First-principles data

| Crystal | Space group | Method | Magnetization M [μB per atom] |
|---|---|---|---|
| cubic Sc₃GaC | Pm3̄m | DFT-r2SCAN | 0.00 |